Simulation summary

- SnPbO2 in Pmn21: rev-vdW-DF2 theoretical density 7.830 g/cm³, mean distance to the closest neighbouring atom 2.200 angstrom, cell parameter a 3.473 angstrom, cell parameter along the b axis 11.99 angstrom, unit-cell edge length c 3.644 angstrom, average first-shell bond length around the O site 2.463 angstrom